First-principles data

CuGa5O8 (space group F-43m), interstitial Ni / DFT (r2SCAN) / volume that one added Ni atom takes up 17.0 Å³ / change of the cell's net moment with one Ni atom added 0.18 μB
Cu8Si (space group I4/mmm), interstitial Ni / DFT (r2SCAN) / volume that one added Ni atom takes up 19.2 Å³ / change of the cell's net moment with one Ni atom added 0.00 μB